DFT results

| Formula | System | Method | Remark | ΔrG(25 °C) [kJ/mol] |
|---|---|---|---|---|
| reaction H2O + Si(OH)(PH2)(SiH3)2 → Si(OH)2(PH2)(SiH3) + SiH4 in aqueous solution | solutes in molecular (undissociated) form, 1 M in pure water, implicit solvation only | PBE0-D3(BJ)/SMD//B3LYP-D4 | checked against only a few measurements | -84.5 |
| reaction of Ge(OH)3(OGe(OH)3) with NH2OH in water to yield Ge(OH)3(ONH2) and Ge(OH)4 | solutes in molecular (undissociated) form, 1 M in pure water, implicit solvation only | r2SCAN-D4/SMD//B3LYP-D4 | checked against only a few measurements | 5.0 |
| reaction CH3C(O)OOH + Ge(OH)(GeH3)(SiH3)2 → CH3COOH + Ge(OH)(SiH3)2(OGeH3) in aqueous solution | solutes in molecular (undissociated) form, 1 M in pure water, implicit solvation only | r2SCAN-D4/SMD//B3LYP-D4 | checked against only a few measurements | -347.2 |
| reaction H2O2 + Hf(OH)3(NH2) → NH3 + Hf(OH)3(OOH) in aqueous solution | solutes in molecular (undissociated) form, 1 M in pure water, implicit solvation only | ωB97M-V/C-PCM//B3LYP-D4 | checked against only a few measurements | -101.3 |